{"compound": "Fr3Cm(PO4)2", "space_group": "P-3m1", "method": "hybrid DFT (HSE06)", "calculated band gap [eV]": 5.6}